Calculated properties

With DFT-PBEsol, we obtain for the neutral nickel vacancy (site 3 of 4) in tetragonal TiNi9Sb2 (P4/mmm, tetragonal) (vs. pure elements, 48 atoms/cell) a formation energy of 0.68 eV.
With DFT-HSE06, we obtain for the neutral niobium vacancy in tetragonal NbMo5Ir2 (P-4m2, tetragonal) (vs. pure elements, 32 atoms/cell) (remark: doubtful: it includes the strain energy of another functional's geometry) a formation energy of 3.31 eV.
With DFT (LDA), we obtain for a neutral Zn vacancy in Li2MgZnN2 (R3m) (24-atom cell, from the pure elements) (remark: doubtful: it includes the strain energy of another functional's geometry) a formation energy of 2.93 eV.
Calculations on the neutral barium vacancy in tetragonal Ba2IrAgC (P4/mmm, tetragonal) (vs. pure elements, 30 atoms/cell) with DFT-PBEsol yield a formation energy of 2.46 eV.
Calculations on the neutral scandium vacancy (9-fold site) in tetragonal Sc2V2GeSi (P4mm, tetragonal) (vs. pure elements, 24 atoms/cell) with DFT-r2SCAN yield a formation energy of 3.70 eV.
Calculations on the neutral zirconium vacancy (next to 1 Hf, 12 Zn and 3 Zr) in trigonal HfZr3Zn8 (P3m1, trigonal) (vs. pure elements, 36 atoms/cell) with DFT-r2SCAN yield a formation energy of 1.61 eV.
With DFT-r2SCAN, we obtain for the neutral cobalt vacancy (next to 7 Fe and 1 Ge) in orthorhombic Fe5Co6Ge (Immm, orthorhombic) (vs. pure elements, 24 atoms/cell) a formation energy of 1.74 eV.
With r2SCAN+rVV10, we obtain for the neutral oxygen vacancy (site 2 of 2) in rhombohedral Mn3WO6 (R3, rhombohedral) (vs. pure elements, 40 atoms/cell) (remark: doubtful: it includes the strain energy of another functional's geometry) a formation energy of 5.41 eV.
Calculations on neutral interstitial hafnium in hexagonal Hf3Ti2Pt3 (P6_3/mcm, hexagonal) (vs. pure elements, 32 atoms/cell) with DFT-r2SCAN yield a formation energy of 3.73 eV.
With mBEEF, we obtain for a neutral Sb vacancy in Ba3InSb2O9 (P-3m1) (45-atom cell, from the pure elements) (remark: doubtful: it includes the strain energy of another functional's geometry) a formation energy of 5.30 eV.
With DFT-HSE06, we obtain for the neutral strontium vacancy (12-fold site) in monoclinic Ba5Sr5Mg2 (C2/m, monoclinic) (vs. pure elements, 36 atoms/cell) (remark: doubtful: it includes the strain energy of another functional's geometry) a formation energy of 0.93 eV.
With MACE-MPA-0 (machine-learned potential), we obtain for a neutral Ta vacancy (site 1 of 2) in HfTa4VC4 (P2/m) (30-atom cell, from the pure elements) a formation energy of 4.71 eV.